DD-PBE0 on HSE06 geometries predicts that Ti on Si's site in β-Si3N4 [P63/m] (charge -2, spin 1, about Cs symmetry, nucleus: Ti with 5 N at 1.96 to 2.67 Å, part of the defect and with the most spin) (remark: transition-metal guests' couplings missed their lab check; much of the isotropic part may be the PAW potential's error; the orbital term is left out, and may be large) has a ⁴⁷Ti isotropic hyperfine coupling constant of 29.9 MHz.
HSE06 on r²SCAN geometries predicts that an In atom (neighbours O at 2.07, 2.10, 2.15 and 2.25 Å; nearest metal Zn at 2.95 Å; 1.9 Å from the defect) with the most spin in its sphere at an O vacancy (charge +1; the missing O was bonded to 2 In, 1 Ga and 1 Zn; nearest metals In at 1.9 Å, Zn at 2.2 Å, Ga at 2.3 Å, In at 2.8 Å and Zn at 3.7 Å) in a-InGaZnO (In:Ga:Zn = 2:1:3) (remark: a learned potential made the glass; this form is never the stable one in HSE06) has a local s spin magnetization inside the PAW sphere of 0.102 electrons, a l = 1 projected spin population in the atom's PAW augmentation sphere of 0.081 electrons and a net spin of d character in the atom's projector augmented-wave sphere of 0.008 electrons.
B3LYP-D4/C-PCM predicts that transition state 2 of the Si(NH2)2F-NHSiH3 + HF2⁻ reaction in water (Si-N cleavage, silicon nitride cluster model) (2 further explicit waters, etchant at 1 mol/L, associative path; at this point: 2 H transfers) has a Si–N(leaving group) distance of 1.744 angstrom and an absolute value of the imaginary frequency of 380 1/cm.
HSE06-D3(BJ)//r²SCAN+rVV10 with a ωB97M-V cluster correction predicts that the etch step (*Si)2(*SiF)Si• + SF6(g) → (*Si)2(*SiF)SiF + SF5(g) (the dangling bond taking F from SF6) on Si(100)-(2×1) slab fully F-capped at the dimers, one F per dimer atom (1.18 nm² surface cell) (remark: r2SCAN+rVV10 missed its lab check on barriers; its electronic state is in doubt; semilocal DFT tends to lower or remove radicals' barriers) has a reverse barrier height referenced to the adsorbed products of 2.12 eV.